Simulation summary

LDA gives Ga2SnGeSe2 (space group Cm) (remark: doubtful: it includes the strain energy of another functional's geometry) a mixing energy relative to GaGeSe and GaSnSe in the R-3m structure of -1.078 meV per atom.
SevenNet-l3i5 (machine-learned potential) predicts that Ga4SnGe3Se4 (space group Cm) (remark: doubtful: it includes the strain energy of another functional's geometry) has a mixing energy relative to GaGeSe and GaSnSe in the R-3m structure of 0.607 meV per atom.
SevenNet-l3i5 (machine-learned potential) gives Ga4Sn3GeSe4 (space group Cm) (remark: doubtful: it includes the strain energy of another functional's geometry) a mixing energy relative to GaGeSe and GaSnSe in the R-3m structure of 5.428 meV per atom.